Computed values

Task: estimate the HSE06 hybrid DFT result for BaF10Ga2Sr [C2].
Answer: Sr–neighbour distance averaged over the 7 closest atoms 2.489 Å and Ba–neighbour distance averaged over the 7 closest atoms 2.609 Å